Computed values

With r2SCAN meta-GGA, we obtain for the (100) surface of V3C (Pmmn) (4.1 Å film) a work function Φ of 4.4 eV. Calculations on the (010) surface plane of orthorhombic CuSc3 (Pnma) (4.3-Å-thick slab) with vdW-DF-cx yield a work function Φ of 2.2 eV. Calculations on the (010) surface plane of monoclinic Ga5Mg (C2/m) (8.0-Å-thick slab) with r2SCAN meta-GGA yield a work function Φ of 4.3 eV. With r2SCAN meta-GGA, we obtain for a slab model of the (100) surface of AlScGe (~8 Å thick, indexed on the ordered crystal's axes, outermost Al replaced by Ga) a work function Φ of 3.2 eV. Calculations on the (100) surface of BaNiAuP (P4/nmm) (5.8 Å film) with DFT (PBEsol) yield a work function Φ of 2.8 eV. With r2SCAN meta-GGA, we obtain for the (001) surface of LuSn2 (Cmcm) (10.6 Å film) a work function Φ of 4.0 eV. Calculations on the (10-11) surface plane of rhombohedral Pt4Rh (R-3m) (7.1-Å-thick slab) with DFT (PBEsol) yield a work function Φ of 5.6 eV. Calculations on the (010) surface plane of monoclinic AgGe2As3 (Cc) (18.3-Å-thick slab) with DFT (PBEsol) (remark: doubtful) yield a work function Φ of 4.7 eV. Calculations on a (110) film of AuCu2Zn (about 9 Å thick ({101} on the underlying tetragonal axes), with Ag for the outermost Au) with HSEsol yield a work function Φ of 4.7 eV. With DFT (PBEsol), we obtain for the (11-20) surface plane of hexagonal PdVS2 (P-6m2) (7.7-Å-thick slab) a work function Φ of 4.6 eV. With r2SCAN meta-GGA, we obtain for a (100) film of Sc5SbSe5 (about 12 Å thick (on the ordered crystal's own axes), with In for the outermost Sc) (remark: doubtful) a work function Φ of 5.2 eV. Calculations on the (110) surface plane of tetragonal GaPdZr2 (P4/mmm) (8.5-Å-thick slab) with r2SCAN meta-GGA yield a work function Φ of 3.8 eV. With DFT (PBEsol), we obtain for the (010) surface plane of monoclinic Al3CuY2 (Cm) (4.4-Å-thick slab) a work function Φ of 4.0 eV. Calculations on the (110) surface plane of cubic AlZnPdTi (F-43m) (4.4-Å-thick slab) with r2SCAN meta-GGA yield a work function Φ of 4.5 eV. With HSE12s, we obtain for the (001) surface plane of tetragonal Al2Cu3Au (I4_1/amd) (11.5-Å-thick slab) a work function Φ of 4.5 eV. With HSE12, we obtain for the (100) surface of RuAl2 (Fddd) (3.5 Å film) (remark: doubtful) a work function Φ of 3.7 eV. Calculations on the (110) surface of Ca2PtAu (P4/mmm) (12.4 Å film) with r2SCAN+SOC yield a work function Φ of 2.9 eV. Calculations on the (10-10) surface plane of trigonal Co3Ru (P-3m1) (11.1-Å-thick slab) with r2SCAN meta-GGA yield a work function Φ of 4.8 eV. With r2SCAN meta-GGA, we obtain for the (100) surface plane of tetragonal MoVTa (P4/nmm) (6.2-Å-thick slab) a work function Φ of 3.8 eV. With HSE06 hybrid DFT, we obtain for the (110) surface plane of tetragonal AgY5 (P4/mmm) (5.0-Å-thick slab) a work function Φ of 2.7 eV. Calculations on the (11-20) surface of O3-NaCoO2 (R-3m) (4.3 Å film) with DFT (PBEsol) (remark: doubtful) yield a work function Φ of 3.4 eV. With r2SCAN+rVV10, we obtain for the (110) surface plane of orthorhombic Cu2Sr3Ge3 (Cmcm) (7.9-Å-thick slab) a work function Φ of 3.1 eV. With r2SCAN meta-GGA, we obtain for the (001) surface plane of orthorhombic W2Nb2TaSi10 (Fmmm) (11.4-Å-thick slab) a work function Φ of 4.4 eV. With optB88-vdW, we obtain for the (110) surface plane of tetragonal RuWTa4 (P4/mmm) (6.8-Å-thick slab) a work function Φ of 4.3 eV. Calculations on the (010) surface of HfZr3NbN5 (Imm2) (9.0 Å film) with r2SCAN meta-GGA yield a work function Φ of 2.2 eV. Calculations on a (100) film of TaWO4 (about 8 Å thick ({001} on the underlying tetragonal axes), with Mo for the outermost Ta) with DFT (PBEsol) yield a work function Φ of 3.6 eV. Calculations on the (001) surface plane of tetragonal Sn4Rh (I4_1/acd) (11.6-Å-thick slab) with vdW-DF3-opt2 yield a work function Φ of 4.6 eV. With WC, we obtain for the (100) surface plane of tetragonal PdBaP (I4_1md) (4.4-Å-thick slab) a work function Φ of 1.3 eV. Calculations on the (101) surface plane of tetragonal Ni4Co2Zr (I4/mmm) (3.7-Å-thick slab) with AM05 yield a work function Φ of 4.5 eV. Calculations on the (110) surface plane of cubic MnV3 (Fm-3m) (6.1-Å-thick slab) with BLYP yield a work function Φ of 3.9 eV. Calculations on the (11-20) surface plane of trigonal InCuPd2 (P3m1) (5.8-Å-thick slab) with HSE06 hybrid DFT yield a work function Φ of 4.3 eV. Calculations on the (110) surface plane of tetragonal AlWTa2 (P4/mmm) (4.7-Å-thick slab) with vdW-DF3-opt2 yield a work function Φ of 5.0 eV.